DFT-HSE06 run on AlGeSe (space group P-3m1) finished: calculated band-gap energy = 1.13 eV
DFT-r2SCAN run on Mg4Te6Y (space group P-3m1) finished: ρ = 4.16 g/cm3, decomposition energy (negative if stable) = 98 meV atom⁻¹, atomization energy per atom = 3.30 eV per atom, total DOS at the Fermi energy = 0.14 per eV per atom
a learned potential, on slabs that it relaxed and DFT didn't run on Ga4Si3P3N13 (space group P-43n) finished: area-weighted surface energy of the Wulff shape (MLIP-relaxed slabs, no DFT relaxation) = 2.48 J m-2, fractional contribution of the dominant facet family to the Wulff surface area, using MLFF-relaxed rather than DFT-relaxed slabs = 64 %, equilibrium morphology flatness from MLFF-optimised slabs without DFT re-optimisation = 1, elongation of the equilibrium crystal shape from slabs relaxed with a machine-learned potential rather than DFT = 1, Wulff shape sphericity (MLIP-relaxed slabs, no DFT relaxation) = 0.97
B3LYP run on Ca15O48RuSn16 (space group R3) finished: largest site-resolved magnetic moment = 2.70 μ_B, saturation magnetization = 0.04 T
DFT-r2SCAN run on AgBa4O12Ta3 (space group R-3) finished: shear modulus μ = 36 GPa, elastic modulus = 99 GPa
DFT-r2SCAN run on CaO6TeZr(10-12) slab (space group P312) finished: surface energy per unit area = 1.03 J m-2
DFT-r2SCAN run on CuLi2Pd (space group Fm-3m) finished: cell volume per atom = 12.5 Å3/atom
DFT-PBEsol run on IrO6Pd2(110) slab (space group P42/mnm) finished: electron work function = 6.71 eV
DFT-HSE06 run on BeCdSi2As4 (space group I-4) finished: calculated direct band gap = 1.83 eV
DFT-PBEsol run on N2UZr (space group R-3m) finished: K0 = 235 GPa
r2SCAN+rVV10 run on Al15VTe8S16 (space group Pc) finished: K0 = 32 GPa
DFT-r2SCAN run on GdPSe (space group Pnma) finished: K0 = 79 GPa
DFT-r2SCAN run on Li5Ag4AuSc6In4O20 (space group C2/m) finished: ρ = 5.80 g/cm3, atomization energy per atom = 5.15 eV per atom
DFT-r2SCAN run on B2W(210) slab (space group Pmmn) finished: electron work function = 4.08 eV
r2SCAN, against HSE06's band edges run on monoclinic AlGaO3 (space group C2/m), H interstitial (H_i) finished: E_f(H_i⁺) at the VBM referenced to H2(g) = -1.93 eV
DFT-r2SCAN run on GaNi14Sb (space group P4/mmm) (remark: the magnetic order is undecided) finished: largest site-resolved magnetic moment = 0.96 μ_B, saturation magnetization = 0.51 T, absolute DOS spin polarization at EF = 76 %, energy of the lowest non-ferromagnetic order relative to the ferromagnetic state = 1 meV per magnetic atom
DFT-r2SCAN run on F4RbSc (space group Ima2) finished: calculated band-gap energy = 7.19 eV
DFT-r2SCAN run on C4N6Ni (space group P42/mnm) finished: net magnetization = 0.18 Bohr magnetons per atom
DFT-r2SCAN run on Zr2VAl3 (space group R-3m) finished: K0 = 119 GPa
r2SCAN+rVV10 run on Ag2CaS4Si (space group I222) finished: E_form = -0.95 eV per atom
DFT-HSE06 run on PbSn7Te8 (space group Fm-3m) (remark: without spin-orbit coupling) finished: calculated band-gap energy = 0.20 eV
DFT-r2SCAN run on Zr4NbGe3 (space group I4/mcm), (101) surface finished: surface energy per unit area = 1.85 J m-2
r2SCAN+rVV10 run on AgKSnTe2 (space group Pnma) finished: calculated band-gap energy = 1.08 eV
DFT-r2SCAN run on Ca3FeLiO6 (space group R-3c) finished: shear modulus μ = 72 GPa, elastic modulus = 181 GPa
DFT-r2SCAN run on InNd2Ni2 (space group P4/mbm) (remark: 4f levels left out) finished: calculated band-gap energy = 0.00 eV
DFT-PBEsol run on C4Hf4NNb (space group Cm), single copper impurity atom finished: enthalpy of solution of Cu = 3.26 eV, enthalpy of dissolution per Cu atom at saturation = 3.26 eV, relaxation volume of the Cu solute = 8.6 Å³, excess of the dissolution enthalpy at saturation over its element-referenced value = 0.00 eV
DFT-PBEsol run on Na2O2(101) slab (space group Cmce) finished: surface energy per unit area = 0.53 J m-2
DFT-r2SCAN run on CaF8Gd4Li4Mg3O16Si4 (space group P1) finished: shear modulus μ = 65 GPa, elastic modulus = 164 GPa
DFT-HSE06 run on Ba4O6Tc (space group R-3c) finished: calculated band-gap energy = 3.08 eV
DFT-r2SCAN run on KO2Sc (space group Pna21) (remark: no self-trapped carrier was found) finished: self-trapping energy EST for electrons = 0.00 eV
DFT-r2SCAN run on monazite-type LaO4V(130) slab finished: surface energy per unit area = 0.65 J m-2
DFT-HSE06 run on O4PtSr2 (space group Pbca) finished: calculated direct band gap = 2.04 eV, calculated electronic band gap Eg with SOC included = 1.92 eV